Computed values

e + COCl2 → O + CCl2+ + 2e (dissociative ionization, gas phase)
functional: CCSD(T)//ωB97X-D3(BJ)
remark: not checked against measurements
0 K thermochemical limit for the reaction: 16.33 eV

TaF2Cl + Cl⁺ + 2e⁻ channel in the electron ionization of gas-phase TaF2Cl2
functional: ωB97M-V//ωB97X-D3(BJ)
remark: not checked against measurements
0 K thermochemical limit for the reaction: 17.16 eV

CBr3 + F⁺ + 2e⁻ channel in the electron ionization of gas-phase CFBr3
functional: PBE0-D3(BJ)//ωB97X-D3(BJ)
0 K thermochemical limit for the reaction: 21.70 eV

gas-phase dissociative electron attachment e⁻ + SiEt(NMe2) → SiEt + NMe2⁻
functional: B2GP-PLYP-D3(BJ)//ωB97X-D3(BJ)
remark: not checked against measurements
0 K thermochemical limit for the reaction: 3.53 eV

gas-phase electron-impact dissociative ionization CF3CHF + e⁻ → CF3CH⁺ (rearranged) + F + 2e⁻, parent molecule: 1,2,2,2-tetrafluoroethyl radical
functional: r2SCAN-D4//ωB97X-D3(BJ)
remark: not checked against measurements
0 K thermochemical limit for the reaction: 12.75 eV

the gas-phase dissociative electron attachment e⁻ + HfH2F2 → HfH2F⁻ + F
functional: PBE0-D3(BJ)//ωB97X-D3(BJ)
remark: not checked against measurements
0 K thermochemical limit for the reaction: 6.54 eV

ion-pair process e⁻ + TiF4(OH2) → [TiF4]⁻ + [H2O]⁺ + e⁻ (gas phase)
functional: r2SCAN-D4//ωB97X-D3(BJ)
remark: not checked against measurements
0 K thermochemical limit for the reaction: 11.70 eV

gas-phase negative ion formation via e⁻ + PHCl → PH⁻ + Cl
functional: CCSD(T)//ωB97X-D3(BJ)
remark: not checked against measurements
0 K thermochemical limit for the reaction: 2.26 eV

the gas-phase dissociative electron attachment e⁻ + Ta(SH)2 → Ta(SH)⁻ + SH
functional: CCSD(T)//ωB97X-D3(BJ)
remark: not checked against measurements; a ground state's spin is unsure
0 K thermochemical limit for the reaction: 2.91 eV

the gas-phase dissociative ionization e⁻ + Mo(NtBu)2 → Mo(NtBu)⁺ + NtBu + 2 e⁻
functional: B2GP-PLYP-D3(BJ)//ωB97X-D3(BJ)
remark: not checked against measurements; a ground state's spin is unsure; spin-contaminated
0 K thermochemical limit for the reaction: 11.12 eV

gas-phase dissociative electron attachment e⁻ + TiCp → Ti⁻ + Cp
functional: ωB97M-V//ωB97X-D3(BJ)
remark: not checked against measurements; unsure, as CCSD(T) disagrees; a ground state's spin is unsure
0 K thermochemical limit for the reaction: 3.33 eV

gas-phase dissociative ionization e⁻ + Hf(MeCp) → Hf + MeCp⁺ + 2 e⁻
functional: B2GP-PLYP-D3(BJ)//ωB97X-D3(BJ)
remark: not checked against measurements; spin-contaminated; an atom's spin-orbit lowering may be too small; a ground state's spin is unsure
0 K thermochemical limit for the reaction: 12.15 eV

CrO2I + I⁺ + 2e⁻ channel in the electron ionization of gas-phase CrO2I2
functional: ωB97M-V//ωB97X-D3(BJ)
remark: not checked against measurements; unsure, as CCSD(T) disagrees; the double hybrid and the other functionals disagree; includes a large, rough spin-orbit shift
0 K thermochemical limit for the reaction: 11.80 eV

gas-phase dissociative ionization e⁻ + TaCl3(NMe2) → TaCl3⁺ + NMe2 + 2 e⁻
functional: r2SCAN-D4//ωB97X-D3(BJ)
remark: not checked against measurements
0 K thermochemical limit for the reaction: 11.16 eV

dissociative attachment process e + SiF2Cl → Cl⁻ + SiF2 in the gas phase
functional: ωB97M-V//ωB97X-D3(BJ)
remark: not checked against measurements
0 K thermochemical limit for the reaction: -1.12 eV

dissociative attachment process e + SnHBr2 → H⁻ + SnBr2 in the gas phase
functional: r2SCAN-D4//ωB97X-D3(BJ)
remark: not checked against measurements
0 K thermochemical limit for the reaction: 0.50 eV

gas-phase ion-pair formation e⁻ + AlH(nPr) → AlH⁻ + nPr⁺ (rearranged) + e⁻
functional: ωB97M-V//ωB97X-D3(BJ)
remark: not checked against measurements
0 K thermochemical limit for the reaction: 8.66 eV

gas-phase ion-pair formation e⁻ + Si(NH2)(OMe) → Si(OMe)⁺ + NH2⁻ + e⁻
functional: PBE0-D3(BJ)//ωB97X-D3(BJ)
remark: not checked against measurements
0 K thermochemical limit for the reaction: 10.13 eV

gas-phase dissociative ionization e⁻ + MePO3H2 → PO(OH)2⁺ + CH3 + 2 e⁻, parent molecule: methylphosphonic acid
functional: ωB97M-V//ωB97X-D3(BJ)
remark: not checked against measurements
0 K thermochemical limit for the reaction: 12.02 eV

ionizing electron–V(SiH3)3 collision yielding a rearranged V(SiH3)2 cation, neutral SiH3 and 2 free electrons in the gas phase
functional: ωB97M-V//ωB97X-D3(BJ)
remark: not checked against measurements
0 K thermochemical limit for the reaction: 7.42 eV

e + TaOI2 → O + TaI2+ + 2e (dissociative ionization, gas phase)
functional: PBE0-D3(BJ)//ωB97X-D3(BJ)
remark: not checked against measurements
0 K thermochemical limit for the reaction: 15.29 eV

gas-phase dissociative electron attachment e⁻ + GaEtCl → GaEt + Cl⁻
functional: B2GP-PLYP-D3(BJ)//ωB97X-D3(BJ)
remark: not checked against measurements
0 K thermochemical limit for the reaction: -0.49 eV

GeHF + Cl⁺ + 2e⁻ channel in the electron ionization of gas-phase GeHFCl
functional: PBE0-D3(BJ)//ωB97X-D3(BJ)
remark: not checked against measurements
0 K thermochemical limit for the reaction: 15.65 eV

e + AsF2 → F + AsF+ + 2e (dissociative ionization, gas phase)
functional: CCSD(T)//ωB97X-D3(BJ)
remark: not checked against measurements
0 K thermochemical limit for the reaction: 13.87 eV